DFT results

Task: estimate the transition-state theory with Eckart tunneling on r2SCAN-D4//ωB97X-D3(BJ) result for the gas-phase silylation reaction ScBr<sub>3</sub> + Si<sub>2</sub>H<sub>6</sub> → Sc(SiH<sub>3</sub>)Br<sub>2</sub> + SiH<sub>3</sub>Br (remark: not checked against measurements).
Answer: log10 of the rate constant in cm³ molecule⁻¹ s⁻¹ (100 °C, high-pressure limit) -28.7, log10 of the rate constant in cm³ molecule⁻¹ s⁻¹ (200 °C, high-pressure limit) -24.8, log10 of the rate constant in cm³ molecule⁻¹ s⁻¹ (300 °C, high-pressure limit) -22.8 and log10 of the rate constant in cm³ molecule⁻¹ s⁻¹ (400 °C, high-pressure limit) -21.4

Task: estimate the transition-state theory with Eckart tunneling on PBE0-D3(BJ)//ωB97X-D3(BJ) (ωB97X-V for some structures) result for the gas-phase silylation reaction WOCl<sub>4</sub> + SiH<sub>2</sub>Cl<sub>2</sub> → WO(SiHCl<sub>2</sub>)Cl<sub>3</sub> + HCl (remark: not checked against measurements).
Answer: log10 of the rate constant in cm³ molecule⁻¹ s⁻¹ (100 °C, high-pressure limit) -31.9, log10 of the rate constant in cm³ molecule⁻¹ s⁻¹ (200 °C, high-pressure limit) -28.2, log10 of the rate constant in cm³ molecule⁻¹ s⁻¹ (300 °C, high-pressure limit) -25.8 and log10 of the rate constant in cm³ molecule⁻¹ s⁻¹ (400 °C, high-pressure limit) -24.0

Q: What does transition-state theory with Eckart tunneling on r2SCAN-D4//ωB97X-D3(BJ) give for the gas-phase silylation reaction Al(CH<sub>3</sub>)<sub>3</sub> + Si<sub>2</sub>H<sub>6</sub> → Al(SiH<sub>3</sub>)(CH<sub>3</sub>)<sub>2</sub> + SiH<sub>3</sub>CH<sub>3</sub> (remark: not checked against measurements)?
A: The log10 of the rate constant in cm³ molecule⁻¹ s⁻¹ (100 °C, high-pressure limit) is -31.2, the log10 of the rate constant in cm³ molecule⁻¹ s⁻¹ (200 °C, high-pressure limit) is -27.7, the log10 of the rate constant in cm³ molecule⁻¹ s⁻¹ (300 °C, high-pressure limit) is -25.4 and the log10 of the rate constant in cm³ molecule⁻¹ s⁻¹ (400 °C, high-pressure limit) is -23.7.

Task: estimate the transition-state theory with Eckart tunneling on PW6B95-D3(BJ)//ωB97X-D3(BJ) result for the gas-phase abstraction Ru(C6H6)(chd) + NH2 → Ru(cyclo[CH2CHCHCHCHCH])(C6H6) + NH3 (chd: 1,3-cyclohexadiene) (remark: not checked against measurements).
Answer: log10 of the rate constant in cm³ molecule⁻¹ s⁻¹ (100 °C, high-pressure limit) -14.2, log10 of the rate constant in cm³ molecule⁻¹ s⁻¹ (200 °C, high-pressure limit) -14.1, log10 of the rate constant in cm³ molecule⁻¹ s⁻¹ (300 °C, high-pressure limit) -13.9 and log10 of the rate constant in cm³ molecule⁻¹ s⁻¹ (400 °C, high-pressure limit) -13.8

Task: estimate the transition-state theory with Eckart tunneling on PBE0-D3(BJ)//ωB97X-D3(BJ) result for the gas-phase silylation Ru(acac)2(CO)2 + Si2H6 → Ru(SiH3)(acac)(CO)2 + SiH3OC(CH3)(CHC(CH3)(O)) (acac: acetylacetonate) (remark: not checked against measurements; part of the path wasn't followed, so the barrier may be higher; a far lower saddle may exist).
Answer: log10 of the rate constant in cm³ molecule⁻¹ s⁻¹ (100 °C, high-pressure limit) -34.3, log10 of the rate constant in cm³ molecule⁻¹ s⁻¹ (200 °C, high-pressure limit) -30.3, log10 of the rate constant in cm³ molecule⁻¹ s⁻¹ (300 °C, high-pressure limit) -27.6 and log10 of the rate constant in cm³ molecule⁻¹ s⁻¹ (400 °C, high-pressure limit) -25.7

Task: estimate the transition-state theory with Eckart tunneling on PW6B95-D3(BJ)//ωB97X-D3(BJ) result for the gas-phase silylation reaction SiH<sub>3</sub>N(CH<sub>3</sub>)<sub>2</sub> + SiH<sub>2</sub>Cl<sub>2</sub> → SiH<sub>3</sub>SiHCl<sub>2</sub> + HN(CH<sub>3</sub>)<sub>2</sub> (remark: not checked against measurements).
Answer: log10 of the rate constant in cm³ molecule⁻¹ s⁻¹ (100 °C, high-pressure limit) -33.8, log10 of the rate constant in cm³ molecule⁻¹ s⁻¹ (200 °C, high-pressure limit) -29.8, log10 of the rate constant in cm³ molecule⁻¹ s⁻¹ (300 °C, high-pressure limit) -27.2 and log10 of the rate constant in cm³ molecule⁻¹ s⁻¹ (400 °C, high-pressure limit) -25.4

Q: What does transition-state theory with Eckart tunneling on PBE0-D3(BJ)//ωB97X-D3(BJ) give for the gas-phase abstraction Ni(acac)2 + CH3 → Ni(CH3C(O)CHC(CH2)O)(acac) + CH4 (acac: acetylacetonate) (remark: not checked against measurements; a ground state's spin is unsure)?
A: The log10 of the rate constant in cm³ molecule⁻¹ s⁻¹ (100 °C, high-pressure limit) is -16.2, the log10 of the rate constant in cm³ molecule⁻¹ s⁻¹ (200 °C, high-pressure limit) is -15.7, the log10 of the rate constant in cm³ molecule⁻¹ s⁻¹ (300 °C, high-pressure limit) is -15.3 and the log10 of the rate constant in cm³ molecule⁻¹ s⁻¹ (400 °C, high-pressure limit) is -15.0.

Q: What does transition-state theory with Eckart tunneling on r2SCAN-D4//ωB97X-D3(BJ) give for the vapor-phase ligand metathesis of NbCl<sub>5</sub> with Al(CH<sub>3</sub>)<sub>3</sub> giving Nb(CH<sub>3</sub>)Cl<sub>4</sub> and Al(CH<sub>3</sub>)<sub>2</sub>Cl (remark: not checked against measurements; in ωB97M-V at 300 °C it's limited by collisions, so only an upper bound; overstated, as the saddle lies below the reactants)?
A: The log10 of the rate constant in cm³ molecule⁻¹ s⁻¹ (100 °C, high-pressure limit) is -9.6, the log10 of the rate constant in cm³ molecule⁻¹ s⁻¹ (200 °C, high-pressure limit) is -10.0, the log10 of the rate constant in cm³ molecule⁻¹ s⁻¹ (300 °C, high-pressure limit) is -10.7 and the log10 of the rate constant in cm³ molecule⁻¹ s⁻¹ (400 °C, high-pressure limit) is -11.3.

Task: estimate the transition-state theory with Eckart tunneling on PW6B95-D3(BJ)//ωB97X-D3(BJ) result for the gas-phase reaction WCl5 + SiF(OSiH3)3 → WCl4F + SiCl(OSiH3)3 (second reactant: a molecular model of a fluoride; surface modeled: silica) (remark: not checked against measurements; strong spin-orbit coupling is left out).
Answer: log10 of the rate constant in cm³ molecule⁻¹ s⁻¹ (100 °C, high-pressure limit) -26.0, log10 of the rate constant in cm³ molecule⁻¹ s⁻¹ (200 °C, high-pressure limit) -23.9, log10 of the rate constant in cm³ molecule⁻¹ s⁻¹ (300 °C, high-pressure limit) -22.5 and log10 of the rate constant in cm³ molecule⁻¹ s⁻¹ (400 °C, high-pressure limit) -21.5

Task: estimate the transition-state theory with Eckart tunneling on ωB97M-V//ωB97X-D3(BJ) result for the gas-phase reaction of Rh(CH<sub>2</sub>CHCH<sub>2</sub>)(CO)<sub>2</sub> with SiH<sub>2</sub>Cl<sub>2</sub> giving the oxidative-addition product RhH(CH<sub>2</sub>CHCH<sub>2</sub>)(SiHCl<sub>2</sub>)(CO)<sub>2</sub> (remark: this method missed its lab check on rates; part of the path wasn't followed, so the barrier may be higher; a lower saddle may exist; overstated, as the saddle lies below the reactants; may be far slower at low pressure).
Answer: log10 of the rate constant in cm³ molecule⁻¹ s⁻¹ (100 °C, high-pressure limit) -16.1, log10 of the rate constant in cm³ molecule⁻¹ s⁻¹ (200 °C, high-pressure limit) -16.0, log10 of the rate constant in cm³ molecule⁻¹ s⁻¹ (300 °C, high-pressure limit) -15.9 and log10 of the rate constant in cm³ molecule⁻¹ s⁻¹ (400 °C, high-pressure limit) -15.8

Task: estimate the transition-state theory with Eckart tunneling on ωB97M-V//ωB97X-D3(BJ) result for the gas-phase ligand exchange IrCl3 + Zn(C2H5)2 → Ir(C2H5)Cl2 + Zn(C2H5)Cl (remark: not checked against measurements; overstated, as the saddle lies below the reactants; strong spin-orbit coupling is left out).
Answer: log10 of the rate constant in cm³ molecule⁻¹ s⁻¹ (100 °C, high-pressure limit) -9.6, log10 of the rate constant in cm³ molecule⁻¹ s⁻¹ (200 °C, high-pressure limit) -9.6, log10 of the rate constant in cm³ molecule⁻¹ s⁻¹ (300 °C, high-pressure limit) -10.1 and log10 of the rate constant in cm³ molecule⁻¹ s⁻¹ (400 °C, high-pressure limit) -10.8

Q: What does transition-state theory with Eckart tunneling on PBE0-D3(BJ)//ωB97X-D3(BJ) give for the gas-phase reaction SiCl(CH3)3 + SiH(NH2)3 → SiH(CH3)3 + SiCl(NH2)3 (second reactant: a molecular model of a hydride on nitride; surface modeled: silicon nitride) (remark: not checked against measurements)?
A: The log10 of the rate constant in cm³ molecule⁻¹ s⁻¹ (100 °C, high-pressure limit) is -34.5, the log10 of the rate constant in cm³ molecule⁻¹ s⁻¹ (200 °C, high-pressure limit) is -30.4, the log10 of the rate constant in cm³ molecule⁻¹ s⁻¹ (300 °C, high-pressure limit) is -27.8 and the log10 of the rate constant in cm³ molecule⁻¹ s⁻¹ (400 °C, high-pressure limit) is -25.9.

Task: estimate the transition-state theory with Eckart tunneling on r2SCAN-D4//ωB97X-D3(BJ) result for the gas-phase reaction WCl5 + C6H5OH → W(OC6H5)Cl4 + HCl (second reactant: a molecular model of a phenolic hydroxyl; surface modeled: an oxidised carbon mask, or a resist) (remark: not checked against measurements; strong spin-orbit coupling is left out).
Answer: log10 of the rate constant in cm³ molecule⁻¹ s⁻¹ (100 °C, high-pressure limit) -15.0, log10 of the rate constant in cm³ molecule⁻¹ s⁻¹ (200 °C, high-pressure limit) -15.0, log10 of the rate constant in cm³ molecule⁻¹ s⁻¹ (300 °C, high-pressure limit) -15.0 and log10 of the rate constant in cm³ molecule⁻¹ s⁻¹ (400 °C, high-pressure limit) -15.0

Task: estimate the transition-state theory with Eckart tunneling on PBE0-D3(BJ)//ωB97X-D3(BJ) result for gas-phase protolytic ligand exchange between Zn(C<sub>2</sub>H<sub>5</sub>)<sub>2</sub> and HN(CH<sub>3</sub>)<sub>2</sub> forming Zn(N(CH<sub>3</sub>)<sub>2</sub>)(C<sub>2</sub>H<sub>5</sub>) and C<sub>2</sub>H<sub>6</sub> (remark: the same calculation in ωB97M-V missed its lab check on rates).
Answer: log10 of the rate constant in cm³ molecule⁻¹ s⁻¹ (100 °C, high-pressure limit) -25.4, log10 of the rate constant in cm³ molecule⁻¹ s⁻¹ (200 °C, high-pressure limit) -23.3, log10 of the rate constant in cm³ molecule⁻¹ s⁻¹ (300 °C, high-pressure limit) -21.8 and log10 of the rate constant in cm³ molecule⁻¹ s⁻¹ (400 °C, high-pressure limit) -20.8

Task: estimate the transition-state theory with Eckart tunneling on ωB97M-V//ωB97X-D3(BJ) result for the gas-phase reaction Si(CH3)2(N(CH3)2)2 + B(OH)(OSiH3)2 → Si(CH3)2(N(CH3)2)(OB(OSiH3)2) + HN(CH3)2 (second reactant: a molecular model of boron's hydroxyl; surface modeled: silica) (remark: not checked against measurements; part of the path wasn't followed, so the barrier may be higher).
Answer: log10 of the rate constant in cm³ molecule⁻¹ s⁻¹ (100 °C, high-pressure limit) -22.6, log10 of the rate constant in cm³ molecule⁻¹ s⁻¹ (200 °C, high-pressure limit) -21.3, log10 of the rate constant in cm³ molecule⁻¹ s⁻¹ (300 °C, high-pressure limit) -20.5 and log10 of the rate constant in cm³ molecule⁻¹ s⁻¹ (400 °C, high-pressure limit) -19.9

Task: estimate the transition-state theory with Eckart tunneling on PBE0-D3(BJ)//ωB97X-D3(BJ) result for the gas-phase reaction HfI4 + SiF(OSiH3)3 → HfFI3 + SiI(OSiH3)3 (second reactant: a molecular model of a fluoride; surface modeled: silica) (remark: not checked against measurements; another of the model's groups binds in the highest saddle, which may lie too low).
Answer: log10 of the rate constant in cm³ molecule⁻¹ s⁻¹ (100 °C, high-pressure limit) -24.4, log10 of the rate constant in cm³ molecule⁻¹ s⁻¹ (200 °C, high-pressure limit) -22.7, log10 of the rate constant in cm³ molecule⁻¹ s⁻¹ (300 °C, high-pressure limit) -21.6 and log10 of the rate constant in cm³ molecule⁻¹ s⁻¹ (400 °C, high-pressure limit) -20.8

Task: estimate the transition-state theory with Eckart tunneling on r2SCAN-D4//ωB97X-D3(BJ) result for the gas-phase oxidative addition Ru(chd)(CO)2 + H2O → RuH(chd)(OH)(CO)2 (chd: 1,3-cyclohexadiene) (remark: the same calculation in ωB97M-V missed its lab check on rates; part of the path wasn't followed, so the barrier may be higher; may be far slower at low pressure).
Answer: log10 of the rate constant in cm³ molecule⁻¹ s⁻¹ (100 °C, high-pressure limit) -26.1, log10 of the rate constant in cm³ molecule⁻¹ s⁻¹ (200 °C, high-pressure limit) -23.5, log10 of the rate constant in cm³ molecule⁻¹ s⁻¹ (300 °C, high-pressure limit) -21.8 and log10 of the rate constant in cm³ molecule⁻¹ s⁻¹ (400 °C, high-pressure limit) -20.5

Q: What does transition-state theory with Eckart tunneling on ωB97M-V//ωB97X-D3(BJ) give for the gas-phase protolysis NbCl5 + HN(CH3)2 → Nb(N(CH3)2)Cl4 + HCl (remark: this method missed its lab check on rates)?
A: The log10 of the rate constant in cm³ molecule⁻¹ s⁻¹ (100 °C, high-pressure limit) is -19.5, the log10 of the rate constant in cm³ molecule⁻¹ s⁻¹ (200 °C, high-pressure limit) is -18.4, the log10 of the rate constant in cm³ molecule⁻¹ s⁻¹ (300 °C, high-pressure limit) is -17.6 and the log10 of the rate constant in cm³ molecule⁻¹ s⁻¹ (400 °C, high-pressure limit) is -17.0.

Q: What does transition-state theory with Eckart tunneling on r2SCAN-D4//ωB97X-D3(BJ) (ωB97X-V for some structures) give for the addition MoOCl<sub>4</sub>(g) + CH<sub>3</sub>OH(g) → Mo(CH<sub>3</sub>O)(OH)Cl<sub>4</sub>(g) (remark: not checked against measurements; may be far slower at low pressure)?
A: The log10 of the rate constant in cm³ molecule⁻¹ s⁻¹ (100 °C, high-pressure limit) is -23.1, the log10 of the rate constant in cm³ molecule⁻¹ s⁻¹ (200 °C, high-pressure limit) is -21.4, the log10 of the rate constant in cm³ molecule⁻¹ s⁻¹ (300 °C, high-pressure limit) is -20.2 and the log10 of the rate constant in cm³ molecule⁻¹ s⁻¹ (400 °C, high-pressure limit) is -19.3.

Q: What does transition-state theory with Eckart tunneling on PW6B95-D3(BJ)//ωB97X-D3(BJ) give for Ga(CH<sub>3</sub>)<sub>3</sub> + H<sub>2</sub>O<sub>2</sub> → Ga(CH<sub>3</sub>)<sub>2</sub>(OOH) + CH<sub>4</sub> (gas-phase protonolysis) (remark: the same calculation in ωB97M-V missed its lab check on rates)?
A: The log10 of the rate constant in cm³ molecule⁻¹ s⁻¹ (100 °C, high-pressure limit) is -18.9, the log10 of the rate constant in cm³ molecule⁻¹ s⁻¹ (200 °C, high-pressure limit) is -17.9, the log10 of the rate constant in cm³ molecule⁻¹ s⁻¹ (300 °C, high-pressure limit) is -17.1 and the log10 of the rate constant in cm³ molecule⁻¹ s⁻¹ (400 °C, high-pressure limit) is -16.6.

Q: What does transition-state theory with Eckart tunneling on CCSD(T)//ωB97X-D3(BJ) give for the gas-phase reaction of Pt(CH<sub>3</sub>)<sub>2</sub> with H<sub>2</sub>O giving the oxidative-addition product PtH(CH<sub>3</sub>)<sub>2</sub>(OH) (remark: the same calculation in ωB97M-V missed its lab check on rates; may be far slower at low pressure; its basis overbinds saddles with such heavy atoms, so the barrier is probably too low)?
A: The log10 of the rate constant in cm³ molecule⁻¹ s⁻¹ (100 °C, high-pressure limit) is -23.0, the log10 of the rate constant in cm³ molecule⁻¹ s⁻¹ (200 °C, high-pressure limit) is -20.9, the log10 of the rate constant in cm³ molecule⁻¹ s⁻¹ (300 °C, high-pressure limit) is -19.4 and the log10 of the rate constant in cm³ molecule⁻¹ s⁻¹ (400 °C, high-pressure limit) is -18.4.

Task: estimate the transition-state theory with Eckart tunneling on PBE0-D3(BJ)//ωB97X-D3(BJ) result for the gas-phase silylation TiCpCl3 + SiH4 → Ti(SiH3)Cl3 + CpH (remark: not checked against measurements).
Answer: log10 of the rate constant in cm³ molecule⁻¹ s⁻¹ (100 °C, high-pressure limit) -47.8, log10 of the rate constant in cm³ molecule⁻¹ s⁻¹ (200 °C, high-pressure limit) -40.7, log10 of the rate constant in cm³ molecule⁻¹ s⁻¹ (300 °C, high-pressure limit) -35.9 and log10 of the rate constant in cm³ molecule⁻¹ s⁻¹ (400 °C, high-pressure limit) -32.6

Task: estimate the transition-state theory with Eckart tunneling on PBE0-D3(BJ)//ωB97X-D3(BJ) result for the vapor-phase ligand metathesis of BCl<sub>3</sub> with AlH<sub>3</sub> giving BHCl<sub>2</sub> and AlH<sub>2</sub>Cl (remark: not checked against measurements; in ωB97M-V at 300 °C it's limited by collisions, so only an upper bound; overstated, as the saddle lies below the reactants; a second search found a slower path, over a saddle).
Answer: log10 of the rate constant in cm³ molecule⁻¹ s⁻¹ (100 °C, high-pressure limit) -9.3, log10 of the rate constant in cm³ molecule⁻¹ s⁻¹ (200 °C, high-pressure limit) -9.3, log10 of the rate constant in cm³ molecule⁻¹ s⁻¹ (300 °C, high-pressure limit) -9.3 and log10 of the rate constant in cm³ molecule⁻¹ s⁻¹ (400 °C, high-pressure limit) -9.2

Task: estimate the transition-state theory with Eckart tunneling on PBE0-D3(BJ)//ωB97X-D3(BJ) result for the gas-phase abstraction Ru(cymene)(chd) + H → Ru(cyclo[C(CH(CH2)(CH3))CHCHC(CH3)CHCH])(chd) + H2 (chd: 1,3-cyclohexadiene, cymene: p-cymene) (remark: not checked against measurements).
Answer: log10 of the rate constant in cm³ molecule⁻¹ s⁻¹ (100 °C, high-pressure limit) -14.5, log10 of the rate constant in cm³ molecule⁻¹ s⁻¹ (200 °C, high-pressure limit) -13.8, log10 of the rate constant in cm³ molecule⁻¹ s⁻¹ (300 °C, high-pressure limit) -13.3 and log10 of the rate constant in cm³ molecule⁻¹ s⁻¹ (400 °C, high-pressure limit) -12.8

Task: estimate the transition-state theory with Eckart tunneling on PW6B95-D3(BJ)//ωB97X-D3(BJ) result for the gas-phase silylation reaction Rh(CH<sub>2</sub>CHCH<sub>2</sub>)(CO)<sub>2</sub> + SiH<sub>4</sub> → Rh(SiH<sub>3</sub>)(CO)<sub>2</sub> + CH<sub>3</sub>CHCH<sub>2</sub> (remark: not checked against measurements).
Answer: log10 of the rate constant in cm³ molecule⁻¹ s⁻¹ (100 °C, high-pressure limit) -21.8, log10 of the rate constant in cm³ molecule⁻¹ s⁻¹ (200 °C, high-pressure limit) -20.0, log10 of the rate constant in cm³ molecule⁻¹ s⁻¹ (300 °C, high-pressure limit) -18.8 and log10 of the rate constant in cm³ molecule⁻¹ s⁻¹ (400 °C, high-pressure limit) -17.9

Task: estimate the transition-state theory with Eckart tunneling on PBE0-D3(BJ)//ωB97X-D3(BJ) result for the gas-phase reaction Mo(MeCp)(CO)2(NO) + Si(OH)4 → Mo(OSi(OH)3)(CO)2(NO) + MeCpH (second reactant: a molecular model of a silanol, in a model with no Si-H; surface modeled: silica; MeCpH: 1-methylcyclopentadiene) (remark: not checked against measurements; another of the model's groups binds in the highest saddle, which may lie too low; part of the path wasn't followed, so the barrier may be higher).
Answer: log10 of the rate constant in cm³ molecule⁻¹ s⁻¹ (100 °C, high-pressure limit) -30.7, log10 of the rate constant in cm³ molecule⁻¹ s⁻¹ (200 °C, high-pressure limit) -27.7, log10 of the rate constant in cm³ molecule⁻¹ s⁻¹ (300 °C, high-pressure limit) -25.7 and log10 of the rate constant in cm³ molecule⁻¹ s⁻¹ (400 °C, high-pressure limit) -24.3

Task: estimate the transition-state theory with Eckart tunneling on PW6B95-D3(BJ)//ωB97X-D3(BJ) result for the gas-phase reaction Si(OCH3)3(CH2CH2CH3) + SiH3NHSiH3 → Si(OCH3)2(N(SiH3)2)(CH2CH2CH3) + CH3OH (second reactant: a molecular model of an imide bridge; surface modeled: silicon nitride) (remark: not checked against measurements).
Answer: log10 of the rate constant in cm³ molecule⁻¹ s⁻¹ (100 °C, high-pressure limit) -35.1, log10 of the rate constant in cm³ molecule⁻¹ s⁻¹ (200 °C, high-pressure limit) -31.3, log10 of the rate constant in cm³ molecule⁻¹ s⁻¹ (300 °C, high-pressure limit) -28.8 and log10 of the rate constant in cm³ molecule⁻¹ s⁻¹ (400 °C, high-pressure limit) -27.0

Q: What does transition-state theory with Eckart tunneling on PBE0-D3(BJ)//ωB97X-D3(BJ) give for the gas-phase reaction SiCl(CH3)3 + B(OH)(OSiH3)2 → Si(CH3)3(OB(OSiH3)2) + HCl (second reactant: a molecular model of boron's hydroxyl; surface modeled: silica) (remark: not checked against measurements)?
A: The log10 of the rate constant in cm³ molecule⁻¹ s⁻¹ (100 °C, high-pressure limit) is -32.3, the log10 of the rate constant in cm³ molecule⁻¹ s⁻¹ (200 °C, high-pressure limit) is -28.7, the log10 of the rate constant in cm³ molecule⁻¹ s⁻¹ (300 °C, high-pressure limit) is -26.4 and the log10 of the rate constant in cm³ molecule⁻¹ s⁻¹ (400 °C, high-pressure limit) is -24.8.

Task: estimate the transition-state theory with Eckart tunneling on ωB97M-V//ωB97X-D3(BJ) result for the gas-phase reaction HfCpCl3 + SiH(OSiH3)3 → HfHCl3 + Si(OSiH3)3(cyclo[CHCHCHCHCH]) (second reactant: a molecular model of a hydride; surface modeled: silica) (remark: not checked against measurements; another of the model's groups binds in the highest saddle, which may lie too low).
Answer: log10 of the rate constant in cm³ molecule⁻¹ s⁻¹ (100 °C, high-pressure limit) -36.4, log10 of the rate constant in cm³ molecule⁻¹ s⁻¹ (200 °C, high-pressure limit) -32.3, log10 of the rate constant in cm³ molecule⁻¹ s⁻¹ (300 °C, high-pressure limit) -29.6 and log10 of the rate constant in cm³ molecule⁻¹ s⁻¹ (400 °C, high-pressure limit) -27.6

Task: estimate the transition-state theory with Eckart tunneling on r2SCAN-D4//ωB97X-D3(BJ) result for the gas-phase ligand exchange Cu(Me-amd) + Si2H6 → CuH + CH3NC(CH3)N(CH3)SiH2SiH3 (Me-amd: N,N'-dimethylacetamidinate) (remark: not checked against measurements; overstated, as the saddle lies below the reactants; the pair may be trapped as a complex).
Answer: log10 of the rate constant in cm³ molecule⁻¹ s⁻¹ (100 °C, high-pressure limit) -9.8, log10 of the rate constant in cm³ molecule⁻¹ s⁻¹ (200 °C, high-pressure limit) -9.9, log10 of the rate constant in cm³ molecule⁻¹ s⁻¹ (300 °C, high-pressure limit) -10.0 and log10 of the rate constant in cm³ molecule⁻¹ s⁻¹ (400 °C, high-pressure limit) -10.1

Q: What does transition-state theory with Eckart tunneling on ωB97M-V//ωB97X-D3(BJ) give for the vapor-phase ligand metathesis of NbCl<sub>5</sub> with Al(C<sub>2</sub>H<sub>5</sub>)<sub>3</sub> giving Nb(C<sub>2</sub>H<sub>5</sub>)Cl<sub>4</sub> and Al(C<sub>2</sub>H<sub>5</sub>)<sub>2</sub>Cl (remark: not checked against measurements; in ωB97M-V at 300 °C it's limited by collisions, so only an upper bound; overstated, as the saddle lies below the reactants)?
A: The log10 of the rate constant in cm³ molecule⁻¹ s⁻¹ (100 °C, high-pressure limit) is -9.6, the log10 of the rate constant in cm³ molecule⁻¹ s⁻¹ (200 °C, high-pressure limit) is -9.6, the log10 of the rate constant in cm³ molecule⁻¹ s⁻¹ (300 °C, high-pressure limit) is -9.6 and the log10 of the rate constant in cm³ molecule⁻¹ s⁻¹ (400 °C, high-pressure limit) is -10.0.

Task: estimate the transition-state theory with Eckart tunneling on ωB97M-V//ωB97X-D3(BJ) result for the gas-phase reaction Si(CH3)2(N(CH3)2)2 + Si(OH)(OSiH3)3 → Si(CH3)2(N(CH3)2)(OSi(OSiH3)3) + HN(CH3)2 (second reactant: a molecular model of a lone silanol; surface modeled: silica) (remark: not checked against measurements; part of the path wasn't followed, so the barrier may be higher).
Answer: log10 of the rate constant in cm³ molecule⁻¹ s⁻¹ (100 °C, high-pressure limit) -21.5, log10 of the rate constant in cm³ molecule⁻¹ s⁻¹ (200 °C, high-pressure limit) -20.9, log10 of the rate constant in cm³ molecule⁻¹ s⁻¹ (300 °C, high-pressure limit) -20.4 and log10 of the rate constant in cm³ molecule⁻¹ s⁻¹ (400 °C, high-pressure limit) -20.1